DFT results

ordered W0.5Mo0.5Cl3 in No. 22 by r²SCAN+U+rVV10 -> magnetic moment 0.00 μB per atom